Calculated properties

Crystal; Symmetry; Method; Result; measured
Sr10CoFe4Mo5O30; P1; r2SCAN+U; magnetization 0.24 T; -
monoclinic KEuP4O12; No. 14; r2SCAN; magnetization 0.29 T; -
tetragonal Mn2NiPd5; No. 139; r2SCAN; "magnetization 1.07 T; DOS spin polarization at EF -60 %"; -
monoclinic Tl3MnNp2Te6; No. 12; r2SCAN+rVV10; "magnetization 0.35 T; DOS spin polarization at EF 90 %"; -
orthorhombic ScFe6Zn6; No. 71; r2SCAN; "magnetization 0.87 T; DOS spin polarization at EF -58 %"; -
tetragonal Ca2MnPd3Ge4; No. 115; r2SCAN; "magnetization 0.21 T; DOS spin polarization at EF 8 %"; -
cubic MnRhCuSn; No. 216; r2SCAN; "magnetization 0.80 T; DOS spin polarization at EF -10 %"; -
tetragonal MnCoAl2; No. 123; r2SCAN; "magnetization 0.47 T; DOS spin polarization at EF -48 %"; -
orthorhombic LaEuZr2O7; No. 74; r2SCAN; magnetization 0.45 T; -
NpC; R-3m; r2SCAN; "magnetization 1.10 T; DOS spin polarization at EF 46 %"; NpC (NaCl type, Fm-3m): saturation moment per atom = 1.1 μB (extrapolated to 0 K)
tetragonal WFeNi2; No. 119; r2SCAN; "magnetization 0.28 T; DOS spin polarization at EF -55 %"; -
monoclinic MnNi6Rh2; No. 12; r2SCAN; "magnetization 1.06 T; DOS spin polarization at EF -48 %"; -
tetragonal NiRh3Pt12; No. 123; r2SCAN; "magnetization 0.38 T; DOS spin polarization at EF -12 %"; -
monoclinic EuPO4; No. 14; r2SCAN; magnetization 0.98 T; -
tetragonal Cs2RhF6; No. 139; r2SCAN; magnetization 0.064 T; -
Na5MnS4; Pmmn; r2SCAN; magnetization 0.19 T; -